Calculated properties

- In2GaAlS6 (R3), R3 order with 100% unlike pairs: GGA-PBEsol relative energy vs. the R3 ordering with 75% heteroatomic pairs 0.565 meV/atom